DFT results

Crystal & System & Functional & Remark & Energy relative to the bulk α (corundum, R-3c) phase and free H2O at 0 K [meV per cation] & Energy of the crystal that it was cut from relative to the bulk α (corundum, R-3c) phase [meV per cation] \\
\hline
free-standing Al$_{2}$O$_{3}$(100) (θ parent phase, C2/m, thickness of 6 cation layers) & Miller indices referred to a 11.8 × 2.9 × 5.6 Å cell, 2×1 surface cell, 5 H$_{2}$O adsorbed per 33 Å² cell on each surface & PBEsol on r2SCAN+rVV10 geometries & not checked against measurements & -98.6 & 94.7 \\